With PBEsol+U, we obtain for Mg4Mn5As6O24 in P2_1/c (remark: without LO-TO splitting) a highest Γ-point phonon frequency of 865 cm-1. With r2SCAN+D4, we obtain for (SeOCl2)2(Cl2) in P-1 (remark: without LO-TO splitting) a highest Γ-point phonon frequency of 946 cm-1. Calculations on rhombohedral perovskite AlLaO3 with hybrid DFT (HSE06) (remark: without LO-TO splitting) yield a highest Γ-point phonon frequency of 770 cm-1. With DFT (r2SCAN), we obtain for HfRa2O4 in I4/mmm (remark: without LO-TO splitting) a highest Γ-point phonon frequency of 527 cm-1.